| compound | symmetry | method | remark | result |
|---|---|---|---|---|
| As4CdSn2Zn | I-4 | r2SCAN + SOC | The undoped crystal's own electrons and holes change the coefficient by 10 μV/K or more up to 10¹⁸ per cm³ at 300 K, up to 10¹⁹ at 600 K and up to 10²⁰ at 900 K, and the second set's often at heavier doping and lower temperature too. Those values, of which some even have their sign reversed, hang on the gap, and on giving electrons and holes the same relaxation time. r2SCAN usually makes a gap too narrow. HSE06 gives these bands a gap of 0.45 eV | ni(300 K) 1.3e+17 cm^-3; ni(600 K) 1e+18 cm^-3; ni(900 K) 3.2e+18 cm^-3 |
| CaGeSr | Pnma | r2SCAN + SOC | The undoped crystal's own electrons and holes change the coefficient by 10 μV/K or more up to 10¹⁸ per cm³ at 600 K and up to 10¹⁹ at 900 K, and the second set's often at heavier doping and lower temperature too. Those values, of which some even have their sign reversed, hang on the gap, and on giving electrons and holes the same relaxation time. r2SCAN usually makes a gap too narrow. HSE06 gives these bands a gap of 0.86 eV | ni(600 K) 5.5e+16 cm^-3; ni(900 K) 1.3e+18 cm^-3 |
| BaCu2SiTe4 | I222 | HSE06 + SOC | - | ni(300 K) 7.1e+13 cm^-3; ni(600 K) 6e+16 cm^-3; ni(900 K) 7.5e+17 cm^-3 |
| Ca2NPSr | P4/mmm | HSE06 + SOC | - | ni(600 K) 2.3e+14 cm^-3; ni(900 K) 2.2e+16 cm^-3 |
| CdHgTe2 | P-4m2 | HSE06 + SOC | - | ni(300 K) 3.1e+14 cm^-3; ni(600 K) 7.6e+16 cm^-3; ni(900 K) 6.4e+17 cm^-3 |
| O7SnSrTa2 | I-4m2 | HSE06 + SOC | - | ni(900 K) 3e+16 cm^-3 |
| InSb2Se | C2/m | HSE06 + SOC | - | ni(300 K) 3.9e+17 cm^-3; ni(600 K) 5.8e+18 cm^-3; ni(900 K) 2.2e+19 cm^-3 |
| MgCdTeSe | I212121 | r2SCAN + SOC | - | ni(900 K) 1.1e+15 cm^-3 |
| CdTe5Zn4 | P3m1 | HSE06 + SOC | - | ni(900 K) 6.9e+14 cm^-3 |
| Ag4HfTe4 | I-42m | r2SCAN + SOC | - | ni(900 K) 5.3e+15 cm^-3 |
| B2C3Th2 | Pnnm | HSE06 + SOC | - | ni(300 K) 1.5e+21 cm^-3; ni(600 K) 1.5e+21 cm^-3; ni(900 K) 1.6e+21 cm^-3 |
| Na2Se3Zr | C2/m | r2SCAN + SOC | - | ni(900 K) 1.1e+16 cm^-3 |
| Pd4Sb4TiZr2 | I-42m | HSE06 + SOC | - | ni(600 K) 4.6e+16 cm^-3; ni(900 K) 1.4e+18 cm^-3 |
| Ba2BrP7 | P21/m | r2SCAN + SOC | - | ni(900 K) 4.6e+15 cm^-3 |
| H-phase CSTi2 | - | r2SCAN + SOC | The undoped crystal's own electrons and holes change the coefficient by 10 μV/K or more up to 10²¹ per cm³ at 300 K, up to 10²¹ at 600 K and up to 10²¹ at 900 K, and the second set's often at heavier doping and lower temperature too. Those values, of which some even have their sign reversed, hang on the overlap, and on giving electrons and holes the same relaxation time. r2SCAN can close a real gap | ni(300 K) 9.2e+20 cm^-3; ni(600 K) 1.2e+21 cm^-3; ni(900 K) 1.5e+21 cm^-3 |
| In2GeSe | I-42d | HSE06 + SOC | - | ni(300 K) 4.5e+14 cm^-3; ni(600 K) 1.1e+17 cm^-3; ni(900 K) 9.8e+17 cm^-3 |